Simulation summary

Calculations on gaseous InMe2(CH2tBu) (name: dimethyl(neopentyl)indium) with PBE0-D3(BJ)//ωB97X-D3(BJ) (remark: not checked against measurements) yield an ionisation energy (vertical) of 8.30 eV, an adiabatic ionization energy (AIE) of 7.39 eV, an adiabatic EA of 0.29 eV and a VDE (anion) of 1.01 eV.
Calculations on gaseous Ga(OH) (name: hydroxogallium) with ωB97M-V//ωB97X-D3(BJ) (remark: not checked against measurements) yield an ionisation energy (vertical) of 9.70 eV and an adiabatic ionization energy (AIE) of 9.63 eV.
With PBE0-D3(BJ)//ωB97X-D3(BJ), we obtain for gaseous BCl3 (name: boron trichloride) an ionisation energy (vertical) of 11.30 eV and an adiabatic ionization energy (AIE) of 11.23 eV.
Calculations on gaseous In(tBu)3 (name: tris(tert-butyl)indium) with B2GP-PLYP-D3(BJ)//ωB97X-D3(BJ) (remark: not checked against measurements) yield an ionisation energy (vertical) of 7.45 eV, an adiabatic ionization energy (AIE) of 6.72 eV, an adiabatic EA of 0.62 eV and a VDE (anion) of 1.18 eV.
With r2SCAN-D4//ωB97X-D3(BJ), we obtain for gaseous As(OH)2 (name: dihydroxoarsenic) (remark: not checked against measurements) an ionisation energy (vertical) of 7.83 eV, an adiabatic ionization energy (AIE) of 7.56 eV, an EA_vert of 0.13 eV, an adiabatic EA of 0.68 eV and a VDE (anion) of 0.90 eV.
Calculations on gaseous ZrCp(NMe2)2 (name: (cyclopentadienyl)bis(dimethylamido)zirconium) with PBE0-D3(BJ)//ωB97X-D3(BJ) (remark: not checked against measurements) yield an ionisation energy (vertical) of 5.37 eV and an adiabatic ionization energy (AIE) of 5.21 eV.
With B2GP-PLYP-D3(BJ)//ωB97X-D3(BJ), we obtain for gaseous Hf(NCO)2 (name: bis(isocyanato)hafnium) (remark: not checked against measurements) an ionisation energy (vertical) of 7.59 eV, an adiabatic ionization energy (AIE) of 7.06 eV, an EA_vert of 1.09 eV, an adiabatic EA of 1.29 eV and a VDE (anion) of 1.63 eV.
With r2SCAN-D4//ωB97X-D3(BJ), we obtain for gaseous AlOF (name: fluorooxoaluminium) (remark: not checked against measurements) an ionisation energy (vertical) of 10.50 eV, an adiabatic ionization energy (AIE) of 10.23 eV, an EA_vert of 1.21 eV, an adiabatic EA of 1.73 eV and a VDE (anion) of 2.38 eV.